The (11-20) surface of Pt2Ga2Al [P-3m1] (sites: 1) was studied in RPA, on RPBE's structures, where its adsorption energy ΔE<sub>ads</sub> of O at the random-phase approximation (RPA) level equals -0.43 eV, its CO adsorption energy E<sub>ads</sub> calculated within the random-phase approximation (RPA) equals -0.68 eV and its ΔE_O* − ΔE_CO* at the RPA level equals 0.25 eV. Within r2SCAN+rVV10, tetragonal CsNi<sub>4</sub>Rh<sub>4</sub>Zn<sub>2</sub>As<sub>4</sub> [P4/mmm, No. 123] is found to have a crystallographic density D<sub>x</sub> of 8.09 g/cc, a signed distance to the hull of all other phases (positive above) of 99 meV atom⁻¹, a cohesive energy E<sub>c</sub> of 4.34 eV per atom and a DOS at E<sub>F</sub> of 0.43 per eV per atom. Within DFT-HSE06, trigonal Si<sub>8</sub>Sb<sub>3</sub>As<sub>8</sub> [P-3, No. 147] is found to have a calculated bandgap energy of 0.7 eV. Within DFT-HSE06, hexagonal InAlS<sub>3</sub> [P6<sub>1</sub>, No. 169] is found to have a calculated bandgap energy of 2.9 eV.